| compound | space group | method | result |
|---|---|---|---|
| GaAl4N5 | I4/m, tetragonal | r²SCAN | E_f -1.24 eV/atom |
| MgPtGa | P-6m2 | SCAN+rVV10 | reflectivity R(λ = 589 nm) 50.53 %; n at 589 nm 3.116; imaginary refractive index (589 nm) 2.873; n at 193 nm 1.226; imaginary refractive index (193 nm) 1.822 |